Simulation summary

[rev-vdW-DF2] adsorbed Mo atom on the Si-terminated tetragonal MoSi2(112) surface precovered with 7.3 Si atoms/nm², surface cell area 1.24 nm² (remark: the search may have missed a lower arrangement of the layer): shortest bond from adsorbate Mo to surface Si = 2.48 Å, shortest bond from adsorbate Mo to surface Mo = 3.18 Å